At the B3LYP-D4/C-PCM level, the second intermediate in the aqueous cleavage of the Si-P bond of SiH2(OH)-PH2 (a cluster model of phosphorus-doped silicon) by OH⁻ with N(CH3)4⁺ (3 further explicit waters, etchant at 1 mol/L, its parts already together, associative path; at this point: with the bond broken and a new group on the center) shows a silicon–phosphorus separation along the bond to the leaving group of 4.099 Å.